rVV10 gives triclinic Sn$_{2}$S$_{2}$SeTe in P1 a unit cell dimension a of 3.887 Å, a b lattice parameter of 6.792 Å and a unit-cell edge length c of 12.80 Å.
PBEsol gives orthorhombic chromium diantimonide(0 0 1) surface in Pnnm (film thickness 6.3 Å) (remark: not the ground state) an average nearest-neighbor distance of 2.624 Å, a z$_{max}$ − z$_{min}$ of the slab's atomic positions of 5.073 Å and a shortest nearest-neighbor distance of 2.615 Å.
PET-OMat-S (machine-learned potential) predicts that $\mathrm{V_{P}}^{0}$ (site 2 of 2) in rhombohedral In$_{4}$P$_{2}$AsSb in R3m (pure-element reservoirs, 32-atom supercell) has an E$_{f}$ of 2.0 eV.
PBEsol gives the (100) surface of Ga2AlP3 in Imm2 (7.7 Å film) a conduction band minimum below the vacuum level of 4.3 eV.
PET-MAD-S 1.6 (machine-learned potential) predicts that monoclinic Sn$_{3}$Si$_{2}$Ge$_{3}$ in Cm has a formation energy per atom of 0.2 eV/atom.
rev-vdW-DF2 predicts that trigonal PtSeTe in P-3m1 (remark: doubtful) has a density of states within about 0.4 eV of the Fermi energy of 0.349 states/eV per atom.
r2SCAN gives $\mathrm{Si_{W}}^{0}$ in orthorhombic W$_{2}$MoSi$_{6}$ (tungsten molybdenum silicide) in C222 (periodic cell with 36 atoms) a mean outward displacement of first-shell atoms from the defect site of -0.021 Å and a maximum atomic displacement in the host lattice of 0.113 Å.
PBE gives the (010) surface of Mg2CdHgTe4 in Cm (9.3 Å film) an IP of 5.5 eV.
r²SCAN+rVV10 predicts that a two-dimensional (2D) nanosheet of trigonal HfSn$_{3}$S$_{8}$ (hafnium tin sulfide) in P-3m1 (3-layer slab) has a theoretical energy gap of 1.2 eV.
LDA gives the (010) surface of Bi3SbS2Te4 in Cm (6.3 Å film) a conduction band minimum below the vacuum level of 4.5 eV.
rev-vdW-DF2 predicts that $\mathrm{Ta_{W}}$ (next to 5 S and 1 Te) in monoclinic W$_{4}$S$_{5}$Te$_{3}$ in Cm (1 out of 8) (remark: doubtful: it includes the strain energy of another functional's geometry) has a ΔE$_{sub}$ of -1.1 eV.
PBEsol gives orthorhombic RbKCu$_{2}$O$_{4}$ (rubidium potassium copper oxide) in Amm2 an incompressibility of 37 GPa.